Within HSE06 on r²SCAN geometries, an O atom (neighbours Ga at 1.88 Å (which has 5 O), Zn at 1.96 Å (4 O), In at 2.18 Å (5 O); 2.68 Å from the defect) at interstitial H (charge -1; as H on metal; nearest metals In at 1.9 Å, In at 1.9 Å, Ga at 2.8 Å, Ga at 2.8 Å and Zn at 3.2 Å) in InGaZnO4 (amorphous) (remark: such values missed their lab check; a learned potential made the glass; usually not the lowest form at this charge; includes a lasting rearrangement of the glass) is found to have a quadrupole coupling C_Q of ¹⁷O of 3.71 MHz and a field-gradient asymmetry η of 0.24.